DFT results

Task: estimate the r2SCAN+rVV10//rev-vdW-DF2 result for CH2OH adsorbed on Ru(10-15) precovered with 1.2 dmbd per nm² (1.69 nm² cell, dmbd: 2,3-dimethylbutadiene) (remark: the same calculation in rev-vdW-DF2 missed its lab check on clean surfaces; the clean surface's cell may differ in width).
Answer: weakening of adsorption relative to the clean surface (positive if weaker) 0.02 eV

Q: What does rev-vdW-DF2 give for MoCl4 adsorbed on Mo(321) precovered with 7.2 CH3 per nm² (1.11 nm² cell) (remark: this method missed its lab check on clean surfaces; the layer rearranges into a higher form than its reference, and a lower one may exist; an adsorbed state may be short-lived; it may split as it lands; the search may have missed a lower arrangement of the layer)?
A: The weakening of adsorption relative to the clean surface (positive if weaker) is 2.82 eV.